Compound, Symmetry, Case, Method, Remark, Result
*Ru(C2H5)F4 → *Ru(C2H4)F4 + *H on the Al/Ru-terminated RuAl(110) facet, -, -, harmonic transition-state theory on r²SCAN+rVV10//rev-vdW-DF2, the same calculation in rev-vdW-DF2 missed its lab check on barriers; the slab's lower magnetic state isn't used, "log10 of the forward rate constant in s⁻¹ at 200 °C 2.0; log10 of the forward rate constant in s⁻¹ at 300 °C 3.8; log10 of the forward rate constant in s⁻¹ at 400 °C 5.1; log10(k_rev/s⁻¹) at 300 °C, per site at unit coverages -0.7"
a-Ga-Zn-O (cation ratio Ga:Zn = 1:1), -, "Zn atom (neighbours O at 1.91, 1.95 and 2.04 Å; H at 1.60 Å; nearest metal Zn at 2.69 Å; 1.6 Å from the defect) at interstitial H (charge -1; as H on metal; nearest metals Zn at 1.6 Å, Zn at 1.7 Å, Ga at 2.8 Å, Ga at 3.3 Å and Zn at 3.4 Å)", LAK ΔSCF on r²SCAN geometries, "not checked against measurements; a learned potential made the glass; usually not the lowest form at this charge; includes a lasting rearrangement of the glass; without the cell's charged background, about 0.2 eV higher per unit of positive charge", XPS chemical shift ΔE_b of the Zn 2p level relative to its mean in the defect-free film 0.02 eV
hafnia, Pca21, "Si_{Hf}–Ti_{Hf} pair, charge -3, spin 3/2, about C1 symmetry, nucleus: O with 3 Hf at 2.07 to 2.18 Å, 4.56 Å from the atom with the most spin", r²SCAN on HSE06 geometries, a state with opposed spins is lower; the ground state is unsure; the electron may be partly the host's own, ¹⁷O quadrupolar coupling constant C_Q 1.58 MHz; net spin within the atom's Voronoi cell 0.032 electrons
SiH3 adsorbed on the (110) face of molybdenum with an existing adlayer of 1.7 acac/nm², -, "1.75 nm² cell, acac: acetylacetonate", r²SCAN+rVV10//rev-vdW-DF2, the same calculation in rev-vdW-DF2 missed its lab check on clean surfaces; an adsorbed state may be short-lived; the search may have missed a lower arrangement of the layer, formation energy ΔE_f with respect to gaseous SiH4 and H2 -2.37 eV
a single Cl adatom on W(100), -, -, r²SCAN+rVV10, the slab's magnetism may be an artefact, "d(ad–W), shortest, most stable site 2.48 angstrom; adatom height at the lowest-energy site, relative to the outermost atom of the clean surface 2.13 angstrom; Bader charge at the preferred adsorption site -0.65 e; Hirshfeld spin moment (absolute value) of the adsorbed atom at its global-minimum adsorption site 0.00 μB"
"polar o-phase Hf0.5Zr0.5O2 (Pca21, No. 29) with Se at an anion-site fraction of 1.56%", -, "stress-free, one quasi-random Hf16Zr16O63Se cell, single domain, axis 1 the long one and 3 along the polarization as counted from fluorite", r²SCAN+rVV10, -, "clamped-ion piezoelectric constant e33 0.59 C m⁻²; e33, ionic part -2.01 C m⁻²; clamped-ion elastic constant C33 431 GPa"
monoclinic HfO2(001) on amorphous SiO2, -, Hf atom (bonded to 6 O at 2.05 to 2.39 Å; 2.0 Å from the defect's centre; 6.3 Å into the monoclinic HfO2 from the other interface) at an O vacancy (charge 0; 5.9 Å into the monoclinic HfO2 from the interface) in a stack, PBEsol ΔSCF on HSE06 geometries, atoms' shifts narrowly missed their lab check; one small model of the interface; the frozen core made Hf's shifts 21% too large in test molecules, "Hf 4f BE shift vs. the same atom without the defect -0.37 eV; Hf 4f core-level shift in the initial-state approximation, with respect to the same atom in the absence of the defect 0.01 eV; final-state (screening) contribution to the Hf 4f binding energy shift relative to the same atom in the defect-free structure -0.38 eV"
a-In-Zn-O (cation ratio In:Zn = 2:1), -, "O atom (bonded to 3 In and 1 Zn; to 3 In without the defect; 1.71 Å from the defect) at interstitial H (charge +1; as a hydroxyl; nearest metals Zn at 2.3 Å, Zn at 2.4 Å, In at 2.7 Å, Zn at 2.9 Å and In at 2.9 Å)", LAK on r²SCAN geometries, such values missed their lab check; a learned potential made the glass, ¹⁷O quadrupolar coupling constant C_Q -1.33 MHz